When LaAsP4 (space group P21/m, No. 11) is calculated with HSE06, the calculated direct band gap is 1.42 eV and the calculated energy gap including spin-orbit interaction is 0.64 eV.
When K2AcPuTe4 (space group P2/m, No. 10) is calculated with r2SCAN+rVV10 shifted to the HSE06 gap, the refractive index at 589 nm approximately along c* is 2.31, the RI at 589 nm (vibration direction 3° from a) is 2.55 and the b-axis refractive index at 589 nm is 2.56.
We ran r2SCAN on AgCoSe2 (space group C2/m, No. 12) and found that its Ag 4d electron count per atom (filled states) is 9.8, its barycentre of the filled part of the Ag 4d band referenced to the Fermi energy is -4.49 eV, its Co 3d electron count per atom (filled states) is 7.7, its barycentre of the filled part of the Co 3d band referenced to the Fermi energy is -1.98 eV, its Se 4p electron count per atom (filled states) is 4.5 and its barycentre of the filled part of the Se 4p band referenced to the Fermi energy is -3.84 eV.
We ran r2SCAN on CaAu2Al2 (space group P4/nmm, No. 129) and found that its interband part of Im ε(ω) at a photon energy of 3 eV is 5.6 and its interband part of Im ε(ω) at a photon energy of 5 eV is 5.3.
When AuIrS2 (space group R-3m, No. 166) is calculated with r2SCAN, the B_0 is 130 GPa.
We ran r2SCAN on TaPtZn (space group P-62m, No. 189) and found that its spectral reflectance R(λ) at 450 nm is 57 %, its spectral reflectance R(λ) at 550 nm is 56 %, its spectral reflectance R(λ) at 633 nm is 55 % and its spectral reflectance R(λ) at 650 nm is 55 %.
We ran HSE06 on Na2LiAuSe2 (space group Ibam, No. 72) and found that its calculated VBM–CBM gap is 3.04 eV.
When LaCoGa (space group P21/c, No. 14) is calculated with r2SCAN, the d_NN(Co–Ga) is 2.34 Å and the d_NN(La–Co) is 2.47 Å.
We ran r2SCAN+U on γ-Fe2WO6 and found that its electron effective mass along a is 3.0 m₀ and its electron effective mass along c is 3.6 m₀.
We ran HSE06 on C18H10S2 (space group P21/c, No. 14) and found that its calculated VBM–CBM gap is 2.96 eV.
We ran r2SCAN on Pd5AlP (space group P4/mmm, No. 123) and found that its atomic volume is 14.7 Å³/atom.
We ran r2SCAN+U on CrMoF5 (space group P21/c) and found that its electron density-of-states effective mass is 6.8 m₀, its effective density of states in the conduction band at 300 K is 4.5e+20 per cm³, its energy offset of the next same-spin conduction band is 0.00 eV, its m_h* (DOS) is 31 m₀, its valence band effective density of states N_v at 300 K is 4.3e+21 per cm³ and its separation of the two highest valence bands in the VBM spin channel is 0.00 eV.
When La2Pt4GaSb3 (space group P-4m2, No. 115) is calculated with r2SCAN, the spectral reflectance R(λ) at 450 nm is 43 %, the spectral reflectance R(λ) at 550 nm is 45 %, the spectral reflectance R(λ) at 633 nm is 48 % and the spectral reflectance R(λ) at 650 nm is 48 %.
We ran r2SCAN on YMgIn2 (space group P4/mmm) (remark: metallic, and in good metals electrons carry most of the heat) and found that its B/G is 1.33, its longitudinal sound velocity is 4.47 km s⁻¹, its transverse speed of sound is 2.74 km s⁻¹, its average speed of sound is 3.02 km s⁻¹, its Debye temperature is 312 K and its minimum lattice thermal conductivity is 0.67 W/(m·K).
We ran r2SCAN on lanthanum aluminate (LaAlO3) (space group Cmcm, No. 63) and found that its E_hull is 50 meV atom⁻¹, its cohesive energy is 6.78 eV per atom and its ρ is 4.80 g/cm^3. As measured, LaAlO3 (perovskite, R-3c) has a density of 6.532 g/cm³ (from unit-cell volume).
We ran r2SCAN on NbRu6Al5 (space group Cmmm) and found that its modulus of rigidity (G) is 117 GPa, its Young's modulus is 301 GPa, its Poisson ratio is 0.28, its ρ is 8.42 g/cm^3, its bulk modulus B is 229 GPa and its universal anisotropic index is 0.02.